Computed values

Calculations on substitutional bromine on the lithium site (Br_Li) in LiLa₂FeO₆ (R3̄, #148) (site fraction 1/4) with CAM-B3LYP (remark: not the ground state) yield a calculated gap between filled and empty levels of 4.628 eV, a net spin moment of the cell of 14 μB and a largest spin moment on one atom of 3.338 μB.
With DFT-PBEsol, we obtain for a film with its surfaces parallel to the (110) planes of TiVCoAl (t ≈ 8 Å, outermost Al atoms replaced with Mg) a calculated band gap of 0.00 eV.
With DFT-PBEsol, we obtain for a neutral K interstitial in KGaCr2O8 (C2/m) (36-atom cell) (remark: doubtful: differences from other cells or methods may come from unequal k-meshes, smearings or other settings) a largest spin moment on one atom of 0.158 μB.
Calculations on the (11-20) surface of ZnInAsTe (R3m) (8.6 Å film) with HSEsol+SOC yield an ionization potential of 5.44 eV.
Calculations on SiGe₃C₄ (Cm, #8) with SCAN (remark: doubtful: it includes the strain energy of another functional's geometry) yield a formation energy of 0.22 eV/atom.
Calculations on a (112̄0) slab of CuInO₃ (R3m, #160) (8.5 Å thick film) with DFT-PBEsol (remark: doubtful: the cells may differ in a second way, such as a distortion that only some of them made, so their differences needn't come from the stated change) yield an ionization potential of 5.87 eV.
Calculations on a neutral missing germanium atom (v_Ge) (4-fold site) in Sr₂Au₄ZnGe₃ (P4̄m2, #115) (cell size N_atoms = 30) with DFT-PBEsol yield a density of states within about 0.4 eV of the Fermi level of 0.433 states/eV per atom.
With DFT-r2SCAN, we obtain for a (101̄0) slab of RuCu₂Al₆ (P3̄m1, #164) (10.5 Å thick film) a work function of 4.46 eV.